DFT results

- HfZrO4 [Pc], (010) surface, 10.5 Å film: revTPSS electron affinity 2.88 eV